Computed values

Ba2PdGa3Al4 (P-4m2) | r2SCAN meta-GGA | mean Bader charge (Ba): 1.18 e | mean Bader charge (Pd): -1.62 e | mean Bader charge (Ga): -1.38 e | mean Bader charge (Al): 0.85 e